SrRuO₃ (I4/mcm, no. 140), uniaxial [110] strain of +2.4%, laterally clamped | DFT (LDA) (remark: doubtful) | elastic strain energy 5.352 meV atom⁻¹